Calculated properties

Task: estimate the HSE06 result for ZrSnO4 (zirconium tin oxide) in Pmmn (2 + 2 superlattice).
Answer: calculated density 6.700 g/cm3, mean nearest-neighbour distance 2.035 angstrom, cell parameter a 3.549 angstrom, b lattice parameter 3.590 angstrom, cell length c 10.66 angstrom and mean separation ⟨d⟩ between zirconium and its 4 closest neighbors 2.040 angstrom

Q: What does r2SCAN give for Al2CuLiS2Se2 in C2 (1 + 1 superlattice)?
A: The formation enthalpy is -1.12 eV atom⁻¹.

Q: What does HSE06 give for TiNbC (titanium niobium carbide) in P3m1 (1 + 1 superlattice)?
A: The formation enthalpy is -0.68 eV atom⁻¹.

Task: estimate the SOGGA result for CuNi in P-6m2 (1 + 1 superlattice).
Answer: mean atomic volume 10.7 Å^3/atom

Q: What does HSE06 give for Cd2SSe in P3m1 (3 + 3 superlattice)?
A: The bulk modulus B_0 is 55 GPa.

Task: estimate the r2SCAN result for AlCo2Cu2GaRu2 in P4mm (1 + 1 superlattice) (remark: doubtful).
Answer: bulk modulus B_0 195 GPa

Q: What does r2SCAN give for K2TiCl5 (potassium titanium chloride) in P4/mmm?
A: The net magnetization is 0.12 μB/atom.

Task: estimate the HISS+SOC result for a 2D form of LuOBr (lutetium oxide bromide) (two layers, turned 180°, Br over O).
Answer: calculated smallest direct gap 5.545 eV